Q: What does r²SCAN+rVV10 give for a Si atom (in Cl5Si2; bonded to 3 Cl and Si) of the adsorbed product of the step O-H* + Si2Cl6 → O-Si(SiCl3)Cl2* + HCl (SiCl3 = trichlorosilyl) on hydroxyl-covered β-Ga2O3(010) slab with 5.8 terminal and 5.8 bridging OH per nm² of surface (coverage 0.73 per nm²) (remark: the product may have lower forms)?
A: The smallest bond length d(Si–Cl) is 2.03 angstrom, the longest Si–Cl bond length is 2.08 angstrom, the bond distance R(Si–Si) is 2.34 angstrom and the vertical position with respect to the top non-H surface atom prior to adsorption is 2.4 angstrom.

Task: estimate the r²SCAN ΔSCF on r²SCAN+rVV10 geometries result for an O atom (bonded to C, and to 3 Ta of the surface; one of 4 alike) of intact adsorbed Mo(CO)6 on bare Ta(110) surface (coverage 0.81 per nm²) (remark: its lab check passed, but had no case like this).
Answer: O 1s core-level binding energy relative to EF (calibrated against one experimental peak) 532.19 eV

Task: estimate the optB88-vdW//rev-vdW-DF2 result for the reaction COOH* → CO* + OH* on Al/Ru-terminated RuAl(110) (remark: the same calculation in rev-vdW-DF2 missed its lab check; the saddle is mainly another motion than the bond's breaking).
Answer: forward activation barrier from the adsorbed reactant 0.43 eV

Q: What does r²SCAN give for orthorhombic ZrSi2 (Cmcm) (C49 structure, axes c < a < b, in shear on (010) along [100], other stresses relaxed)?
A: The true shear stress τ at γ = 18.6% is 15.4 GPa, the true shear stress τ at γ = 19.2% is 15.5 GPa, the true shear stress τ at γ = 19.7% is 15.2 GPa, the true shear stress τ at γ = 20.1% is 14.9 GPa and the true shear stress τ at γ = 21% is 14.1 GPa.

Q: What does optB88-vdW//rev-vdW-DF2 give for the gas–solid reaction Ti(CH3)Cl3(g) + 2 SiH4(g) → TiSi2(s) + 2 H2(g) + CH4(g) + 3 HCl(g), written per Ti(CH3)Cl3 molecule (remark: this method missed its lab check, putting depositions too far uphill)?
A: The reaction energy from total electronic energies is 1.48 eV, the Gibbs reaction energy at 200 °C, all gases at 1 bar each is 0.00 eV, the Gibbs reaction energy at 300 °C, all gases at 1 bar each is -0.30 eV and the Gibbs reaction energy at 400 °C, all gases at 1 bar each is -0.61 eV.

Q: What does PBEsol ΔSCF on r²SCAN+rVV10 geometries give for a Mo atom (in C5MoO5; bonded to 5 C, and to Si and Ge of the surface) of reacted Mo(CO)6 (split into C5MoO5 (on Ge and Si) and CO (on Si)) on adsorbate-free (100) surface of Si0.5Ge0.5 with p(2×2)-ordered tilted dimers (coverage 0.82 per nm²) (remark: its lab check passed, but had no case like this; one random arrangement of the alloy; its calibration, in a metal, may not carry over; other products may be lower; less sure for a transition metal in a compound)?
A: The Mo 3d5/2 core-level binding energy (CLBE, from the surface's pre-adsorption vacuum level, aligned to one measured peak) is 233.06 eV.

Q: What does r²SCAN on r²SCAN+rVV10 geometries give for 2H-MoS2 (P63/mmc) with N on 2.08% of the S sites (7.7×10²⁰ cm⁻³) (bulk layered crystal, periodic array of neutral dopants, at the undoped r2SCAN+rVV10 lattice, no spin-orbit coupling) (remark: not checked against measurements)?
A: The dopant-induced energy shift of the lowest-lying state split from the valence-band edge is -0.606 eV, the spectral weight carried by the lowest component of the split valence band maximum is 16 %, the shift caused by doping in the second lowest of the levels split from the top of the valence band is 0.162 eV and the spectral weight of the second-lowest VBM-derived level is 80 %.

Task: estimate the HSE06 ΔSCF on r²SCAN+rVV10 geometries result for an O atom (in C4H10AlO4; bonded to O and C) of the adsorbed product of the step O-AlMe(OiPr)* + O3 → O-AlMe(OCMe2-OOOH)* (earlier: AlMe2(OiPr) monomer binds at O-H and loses Me as CH4) on hydroxylated α-Al2O3(0001) (15.3 bridging OH/nm²) (coverage 0.73 per nm²) (remark: not checked against measurements; the product may have lower forms; less sure, as electrons probably drifted into a level that the hole pulls down).
Answer: chemical shift ΔEb of the oxygen 1s binding energy relative to oxygen bonded to oxygen in O3 vapour -4.18 eV

Task: estimate the HSE06-D3(BJ)//r²SCAN+rVV10 result for the reaction O-H* + InMe2(dmp) → O-InMe(dmp)* + CH4 (first ligand exchange; dmp = 3-dimethylaminopropyl) on amorphous InGaZnO4 with 6.9 OH per nm² (1.16 nm² cell) (remark: r2SCAN+rVV10 missed its lab check on barriers; one patch of a glass that a learned potential made).
Answer: reaction barrier with respect to the adsorbed initial state 0.91 eV, transition-state energy relative to the separated reactants -0.48 eV, activation barrier for the reverse reaction, starting from the adsorbed products 1.86 eV and effective activation barrier E_eff (maximum height of any state above any preceding state, desorption included) 0.91 eV

Task: estimate the r²SCAN ΔSCF on r²SCAN+rVV10 geometries result for a C atom (in C5H12CuNO; bonded to H, O and 2 C) of the adsorbed product of the step Si-H* + Cu(dmap)2 → Si-Cu(dmap)* + Hdmap (dmap = 1-dimethylamino-2-propoxo) on Si(100)-(2×1), with one H on each dimer atom (coverage 0.85 per nm²) (remark: its lab check passed, but had no case like this; the product may have lower forms).
Answer: C 1s core-level binding energy (CLBE, from the surface's pre-adsorption vacuum level, aligned to one measured peak) 290.39 eV

Q: What does r²SCAN on HSE06 geometries give for the fluorine-hafnium pair (F_O–Hf_Ge) in α-quartz GeO2 (charge 0, spin 1/2, about C1 symmetry, nucleus: Ge with 3 O at 1.75 to 1.77 Å, with the most spin) (remark: this charge is never the stable one; the isotropic part lacks core polarization)?
A: The ⁷³Ge isotropic HF parameter a is -532 MHz and the ⁷³Ge anisotropic hf coupling A_aniso (A∥ = A_iso + 2A_aniso) is -18.1 MHz.

Q: What does r²SCAN molecular dynamics give for one impact of a neutral 25 eV He atom on bare W(100) (incident along the normal, on a line that passes 1.21 Å from W at the top and 1.58 Å from W at the top, slab at 0 K, depths below the host's highest atom, negative above it) (remark: one trajectory, not a mean)?
A: The slab KE at t = 12.8 fs is 0.33 eV, the slab KE at t = 15.2 fs is 0.50 eV, the slab KE at t = 54.7 fs is 2.30 eV, the slab KE at t = 69.3 fs is 2.79 eV, the slab KE at t = 106.1 fs is 5.42 eV and the slab KE at t = 210.7 fs is 5.45 eV.

Q: What does DD-r²SCAN give for the calcium-vacancy pair (Ca_Al–V_N) in wurtzite AlN (net spin 0 μB at charge 0 and 1 μB at charge -1) (remark: such values missed their lab check)?
A: The spectral width of the emission at T = 0 K (e⁻ capture, initial q = 0) is 0.53 eV and the emission bandwidth at 0 K for hole capture by a center of charge -1 is 0.54 eV.

Q: What does r²SCAN ΔSCF on HSE06 geometries give for an O atom (bonded to 2 Si at 1.60 to 1.64 Å with an angle of 123°; 3.5 Å from the defect's centre; 5.9 Å into the amorphous SiO2 from the other interface) at an O vacancy (charge 0; 5.7 Å into the amorphous SiO2 from the interface) in a stack of amorphous InGaZnO4 with an amorphous SiO2 overlayer (model #2) (remark: atoms' shifts narrowly missed their lab check; one small model of the interface; includes this model's interface dipole)?
A: The O 1s CLS vs. mean BE inside defect-free a-InGaZnO4 is 1.37 eV.

Task: estimate the GGA-PBEsol result for the band of the Ge-S stretch of S bonded to Ge and Mo (one mode per cell) at the reacting site after the step S-H* + MoO2Cl2 → S-MoO2Cl* + HCl on Ge(100)-(2×1) with coadsorbed SH and H (one pair per dimer, all SH along one edge of the dimer row) (1.3 nm² cell) (remark: not checked against measurements; the product may have lower forms).
Answer: per-cell infrared absorption intensity for light polarized normal to the surface 2.6 km/mol

Task: estimate the ωB97M-V//r²SCAN+rVV10 result for N2 adsorbed on bare InP(110) (coverage 0.68 per nm², intact) (remark: the same calculation in r2SCAN+rVV10 missed its lab check).
Answer: E_ads (negative for stable adsorption) -0.23 eV

Q: What does HSE06 (relaxed in HSE06) give for Cl on O's site in amorphous In-Ga-Zn oxide (In:Ga:Zn = 2:3:1) (at an O site originally bonded to Ga at 1.88 Å, Ga at 2.02 Å, Zn at 2.12 Å, In at 2.22 Å, Fermi level at the conduction band minimum, against ½Cl2 and ½O2) (remark: a learned potential made the glass; not checked against measurements; one site in one model; includes a lasting rearrangement of the glass)?
A: The charged-state formation energy (q = +1) is 2.33 eV.

Q: What does LAK on r²SCAN geometries give for a Ga atom (neighbours O at 1.84, 1.89, 1.89, 1.93 and 2.23 Å; nearest metal Ga at 2.86 Å; 3.77 Å from the defect) at an O vacancy (charge +2; the missing O was bonded to 3 Ga; nearest metals Ga at 2.1 Å, Ga at 2.6 Å, Ga at 2.7 Å, Ga at 2.9 Å and Ga at 3.8 Å) in amorphous oxide of Ga and Zn in the atomic ratio 5:1 (remark: such values missed their lab check; a learned potential made the glass; includes a lasting rearrangement of the glass)?
A: The quadrupole interaction constant C_Q of the ⁷¹Ga nucleus is -14.9 MHz and the quadrupolar asymmetry is 0.70.

Q: What does transition-state theory with Eckart tunneling on ωB97M-V//ωB97X-D3(BJ) give for the gas-phase ligand exchange Nb(CH3O)5 + SiH3N(CH3)2 → Nb(N(CH3)2)(CH3O)4 + SiH3OCH3 (remark: not checked against measurements; overstated, as the saddle lies below the reactants)?
A: The base-10 logarithm of the limiting high-pressure rate constant k∞ in cm³ molecule⁻¹ s⁻¹ at 100 °C is -15.8, the base-10 logarithm of the limiting high-pressure rate constant k∞ in cm³ molecule⁻¹ s⁻¹ at 200 °C is -16.0, the base-10 logarithm of the limiting high-pressure rate constant k∞ in cm³ molecule⁻¹ s⁻¹ at 300 °C is -16.1 and the base-10 logarithm of the limiting high-pressure rate constant k∞ in cm³ molecule⁻¹ s⁻¹ at 400 °C is -16.1.

Q: What does r²SCAN+rVV10 give for the reaction F* + H* → HF(g) (recombinative desorption) at the two atoms of one dimer (Si-F and Si-H) on otherwise H-saturated 3C-SiC(001)-2×1 slab (1.52 nm² cell)?
A: The zero-point vibrational contribution to the energy of reaction to the separated products is -0.08 eV.

Q: What does HISS give for a vanadium dopant on a gallium site in 3C-GaP (net spin 2 μB at charge 0 and 3 μB at charge -1) (remark: from an extrapolated curve; such barriers missed their lab check, and real ones can be far lower)?
A: The classical barrier for electron capture at charge state 0 (configuration-coordinate diagram) is 0.69 eV and the ΔEb for hole capture, q = -1 (classical, from potential energy curves along the configuration coordinate) is 2.24 eV.

Q: What does r²SCAN give for an O atom (bonded to 3 In and 1 Zn; 2.89 Å from the defect) at interstitial H (charge -1; as H on metal; nearest metals Zn at 1.6 Å, Zn at 1.6 Å, In at 2.9 Å, In at 2.9 Å and In at 3.2 Å) in amorphous oxide of In and Zn in the atomic ratio 1:1 (remark: not checked against measurements; a learned potential made the glass; usually not the lowest form at this charge; includes a lasting rearrangement of the glass; without the cell's charged background, about 0.2 eV higher per unit of positive charge; with the core hole its sign may differ)?
A: The initial-state O 1s binding energy relative to the average for oxygen in the defect-free film is 0.21 eV and the initial-state O 1s core-level shift (CLS) from the same atom's binding energy in the pristine structure is -0.04 eV.

Task: estimate the G0W0@ωB97X-D3(BJ)//ωB97X-D3(BJ) result for gaseous SiH3(SiMe3) (name: (trimethylsilyl)silane) (remark: not checked against measurements).
Answer: negative of the energy of occupied level 9 relative to vacuum, counted from the highest, degenerate levels grouped 22.2 eV and negative of the energy of occupied level 10 relative to vacuum, counted from the highest, degenerate levels grouped 23.0 eV

Q: What does HSE give for the calcium-fluorine pair (Ca_Y–F_O) in bixbyite Y2O3 (charge +1, spin 1/2, on the Y site with 6 O at a mean 2.28 Å, about C1 symmetry)?
A: The N↑ − N↓ summed over all Ca atoms is 0.00 electrons, the N↑ − N↓ summed over all F atoms is 0.00 electrons, the N↑ − N↓ summed over all O atoms is 1.03 electrons and the N↑ − N↓ summed over all Y atoms is -0.02 electrons.